Computed values

Calculations on Si-Cl bond cleavage in Si(SiH3)3-Cl (cluster model of halogen-etched Si) by aqueous OH⁻ (no further explicit waters, etchant at 1 mol/L, direct path with no adduct) with DLPNO-CCSD(T)/CBS//B3LYP-D4 plus ωB97M-V/SMD solvation (remark: this method missed its lab check; with so few waters the separated reactants lie too high, so the etchant seems too reactive) yield a Gibbs energy of the reactant complex relative to the separated reactants (25 °C) of 19.0 kJ/mol and a Gibbs energy of the product complex relative to the separated reactants (25 °C) of -121.9 kJ/mol.
With r2SCAN+rVV10, we obtain for an O atom (in C12H21O5Ti; bonded to O and C; one of 2 alike) of the adsorbed product of the step O-Ti(C5Me5)(OMe)2* + O3 → O-Ti(OMe)2(C5Me5O3)* (earlier: Ti(C5Me5)(OMe)3 binds at O-H and loses OMe as MeOH) on α-cristobalite SiO2(101) with 4.9 single silanols per nm² (coverage 0.61 per nm²) (remark: the product may have lower forms) a bond length O-O of 1.43 Å, a bond length O-C of 1.46 Å and a height above the adsorbate-free surface's top heavy atom of 3.6 Å.